Calculated properties

r2SCAN shifted to the HSE06 gap run on trigonal Ac3 Cu1 Ga2 O9 in P-3m1, No. 164 finished: calculated optical absorption onset relative to E_g = 0.40 eV, photon energy at which the direct absorption coefficient reaches 10 μm⁻¹ = 2.48 eV, coefficient of direct absorption for 589 nm light = 0.00 per μm, ideal solar cell efficiency η (thickness L = 0.5 μm, direct absorption) = 12.3 %